{"formula": "Ti3VAl2C2", "sg": "P3m1", "xc": "r2SCAN", "ΔH_f [eV atom⁻¹]": -0.77}
{"formula": "GaAl4P4Bi", "sg": "R3m", "xc": "PBEsol", "B_0 [GPa]": 72}
{"formula": "gamma-CuTi-type TiAg", "case": "+1.6% uniaxial strain along [110]", "xc": "MACE-MPA-0 (machine-learned potential)", "remark": "without LO-TO splitting", "highest-frequency Γ mode without LO–TO splitting [1/cm]": 280}
{"formula": "Sn3Si2Ge4C3", "sg": "Cm, monoclinic", "xc": "LAK", "N(E) within ~0.4 eV of E_F [states/eV per atom]": 0.028}
{"formula": "TiIrSi2", "sg": "Pmc21, orthorhombic", "xc": "HSE06", "calculated energy band gap [eV]": 0.00}
{"formula": "Au2CoSnS4", "sg": "I-42m, tetragonal", "xc": "r²SCAN+rVV10", "N(E) within ~0.2 eV of E_F [states/eV per atom]": 0.605}
{"formula": "HgBe4S5", "sg": "I-4m2, tetragonal", "case": "-3% uniaxial strain along [110]", "xc": "HSE06", "calculated smallest direct gap [eV]": 3.003}
{"formula": "SnHfSSe3", "sg": "P3m1, trigonal", "xc": "rVV10", "remark": "doubtful: the gap is so narrow that the bands may be inverted", "direction-averaged hole mass m_h (harmonic mean) [mₑ]": 0.282}
{"formula": "CaLaRh2", "sg": "Fm-3m", "xc": "optB88-vdW", "cell volume per atom [Å3/atom]": 21.5}
{"formula": "Mg2Hf5Zr3Zn2", "sg": "Imm2, orthorhombic", "xc": "HSE06", "ΔH_f [eV atom⁻¹]": -0.08}
{"formula": "LaSc2Ga3", "sg": "P4/mmm", "case": "-1.6% biaxial strain in the (001) plane", "xc": "HSE06", "N(E) within ~0.2 eV of E_F [states/eV per atom]": 0.358, "E_strained − E_unstrained [meV per atom]": 3.841, "mean biaxial stress (tension positive) [GPa]": -1.810}
{"formula": "SnPt2Se6", "sg": "P-3m1, trigonal", "case": "+1.5% biaxial strain in the (0001) plane, other dimensions held", "xc": "rVV10", "remark": "without LO-TO splitting", "highest-frequency Γ mode without LO–TO splitting [1/cm]": 220}